First-principles data

NaCdClBr2 in No. 11 by PBEsol → total (electronic + ionic) dielectric constant 7.6
Be4Se3O in P-43m, +1% uniaxial strain along [110] by LDA → total (electronic + ionic) dielectric constant 9.6
ordered Rb0.75K0.25BrF in No. 38 by PBEsol → total (electronic + ionic) dielectric constant 9.0
MgZnPtO4 in No. 74 by PBEsol (remark: doubtful) → total (electronic + ionic) dielectric constant 10.0
ordered Mg0.8Zn0.2Se in No. 119 by PBEsol → total (electronic + ionic) dielectric constant 7.8
potassium bismuth tungstate (KBiW2O8) in No. 82, constrained to the AgBiW2O8 lattice by r2SCAN → total (electronic + ionic) dielectric constant 31.3
Ga4AlP4As in Imm2, +1.6% biaxial strain in the (010) plane, other dimensions held by r2SCAN → total (electronic + ionic) dielectric constant 11.7
InGaSSe2 in No. 9, -1.5% (010) biaxial strain by PBEsol (remark: doubtful) → total (electronic + ionic) dielectric constant 12.5
Ca2SnSeS2 in No. 5 by PBEsol → total (electronic + ionic) dielectric constant 46.1
RbScC2S5O in P1 by PBEsol → total (electronic + ionic) dielectric constant 11.2
wolframite-type scandium tantalate in No. 13, uniaxial [010] strain of -1% by r2SCAN → total (electronic + ionic) dielectric constant 22.2
Ag3AlGa2O6 in C2/m, on the lattice of Na3AlGa2O6 by r2SCAN → total (electronic + ionic) dielectric constant 15.2